According to vdW-DF-cx, orthorhombic ScNi2Pt3 [Cmmm] (remark: doubtful: it includes the strain energy of another functional's geometry) has a mixing enthalpy with respect to P6/mmm ScNi5 and P6/mmm ScPt5 of -116.5 meV per atom. At the r2SCAN+rVV10 level, a two-dimensional structure of PtPdTe3S shows a unit-cell edge length a of 3.919 Å and a thickness excluding van der Waals radii of 7.927 Å. At the rVV10 level, a two-dimensional structure of orthorhombic MgTeMoO6 [P21212] (number of layers: 2) shows a cleavage energy E_cl of 0.55 J m-2. At the PET-OMat-S (machine-learned potential) level, monoclinic ordered In0.25Al0.25Ga0.5As0.5P0.5 [Pm] shows a V/N of 23.5 A^3/atom.